First-principles data

With r²SCAN+rVV10//rev-vdW-DF2, we obtain for the reaction Al(CH3)(Cp)* → Al(Cp)* + CH3* on Al-terminated Al3Ti(110) (remark: the same calculation in rev-vdW-DF2 missed its lab check) a reaction barrier measured from the adsorbed reactant of 0.12 eV. With r²SCAN, we obtain for the hcp-Ru (213̄1) twin boundary (solute: C) (interstitial, 1.07 solute atoms per nm²) a nearest-neighbor C-Ru distance (shortest) of 2.02 Å, a net Bader charge of the C solute atom of -0.82 e and a segregation-induced normal expansion of the grain boundary, relative to the undecorated boundary of 0.04 Å. Calculations on a Zn atom (bonded to 4 O; 3.50 Å from the defect) at an O vacancy (charge +2; the missing O was bonded to 1 In, 1 Ga and 1 Zn; nearest metals Zn at 2.4 Å, In at 2.9 Å, Ga at 3.2 Å, Ga at 3.3 Å and Ga at 3.4 Å) in amorphous 1:3:2 indium-gallium-zinc oxide with r²SCAN (remark: not checked against measurements; a learned potential made the glass; without the cell's charged background, about 0.2 eV higher per unit of positive charge; with the core hole its sign may differ) yield an initial-state contribution to the Zn 1s binding energy shift from the average over Zn atoms in the defect-free film of 0.10 eV and a defect-induced initial-state shift in the Zn 1s binding energy of the same atom of 0.18 eV. With harmonic transition-state theory on rev-vdW-DF2, we obtain for the elementary step Al(N(CH₃)₂)2* + TaBr₅* → Al(N(CH₃)₂)2Br* + TaBr₄* over Al₃Ta(110) with Al termination (remark: this method missed its lab check on barriers; only an estimate, as no saddle converged; further bonds break past the saddle) a lg(k_f/s⁻¹) at 200 °C, site-normalised, unit coverages of 11.3, a lg(k_f/s⁻¹) at 300 °C, site-normalised, unit coverages of 11.5, a lg(k_f/s⁻¹) at 400 °C, site-normalised, unit coverages of 11.6 and a log10 k_b (s⁻¹ per site, unit coverages) at 300 °C of -2.8. Calculations on P on C's site next to a vacancy of C in 4H-SiC [P63mc] (4H polytype, charge 0, spin 1/2, on the hexagonal site of C and the quasi-cubic site of C, about Cs symmetry, nucleus: C with 4 Si at 1.86 to 1.90 Å, 1.9 Å from the atom with the most spin, mean of 2 alike) with HSE (remark: this charge is never the stable one) yield a carbon-13 contact hyperfine coupling of 5.00 MHz, an anisotropic ¹³C HFC A_aniso (A∥ = A_iso + 2A_aniso) of 1.67 MHz, a local spin population from Voronoi analysis of 0.015 electrons, a N_s↑ − N_s↓ in the atom's PAW sphere of 0.001 electrons and a p-projected spin magnetization within the atom's PAW sphere of 0.005 electrons. Calculations on Tc in an interstitial position in diamond cubic Si (in its lowest form at each charge) with r²SCAN yield a relaxation volume in charge state -1 with the Fermi level at the valence band maximum of -0.4 Å3, a relaxation volume of the defect with charge -1, electron chemical potential at the CBM of 2.4 Å3, a slope of defect formation energy vs. (001) biaxial tensile strain, charge state -1, Fermi level at VBM of 3 meV/% and a strain sensitivity of the charged-state formation energy at the VBM, q = -1, uniaxial tensile stress along [110], signed per unit tensile strain of 1 meV/%. With r²SCAN, we obtain for an O atom (bonded to 2 Ga and 1 Zn at 1.79 to 1.91 Å) in low-density a-InGaZnO₄ model with ρ = 5.24 g·cm⁻³ (defect-free, quenched sample 3) (remark: such values missed their lab check; a learned potential made the glass) a ¹⁷O QCC (C_Q) of 3.62 MHz and an electric field gradient asymmetry parameter of 0.33. With transition-state theory on r²SCAN+rVV10, we obtain for the reaction MoCl5 → MoCl4* + Cl* at a full inhibitor layer of butanethiol (bound by BuSH + OH* → C4H9S* + H2O; 3.1 per nm²) on a-Ta₂O₅ with an OH site density of 4.7 sites/nm² (1.27 nm² cell, gas at 10 Pa) (remark: not checked against measurements; an unconfirmed saddle; one patch of a glass that a learned potential made; the slab has a lower form; with estimated vibrations) a log10 A (s⁻¹), reaction from the adsorbed state, 400 °C of 13.5 and a log10 k_fwd (k_fwd in s⁻¹, adsorbed reactant) at 400 °C of 6.9.